Simulation summary

Crystal; Symmetry; System; Theory; Remark; Result
cubic RuSi; Pm-3m, #221; V dissolved, rich limits from the elemental reference phases or the onset of spontaneous vacancy formation, neglecting secondary compound phases; PBEsol on r2SCAN geometries; "the same calculation in r2SCAN missed its lab check; the lone guest isn't fully relaxed; a moment differs between the k-meshes; this route is in doubt"; "equilibrium Ea for Si-vacancy-assisted diffusion from the ground-state site, Ru-rich 3.77 eV; equilibrium Ea for Si-vacancy-assisted diffusion from the ground-state site, Si-rich 5.94 eV"
tetragonal MoSi2; I4/mmm, #139; Sb dissolved, rich limits from the elemental reference phases or the onset of spontaneous vacancy formation, neglecting secondary compound phases; RPBE on r2SCAN geometries; "the same calculation in r2SCAN missed its lab check; may not be converged with the cell's size; this route is in doubt"; "equilibrium Ea for Si-vacancy-assisted diffusion from the ground-state site, Mo-rich 1.46 eV; equilibrium Ea for Si-vacancy-assisted diffusion from the ground-state site, Si-rich 2.15 eV"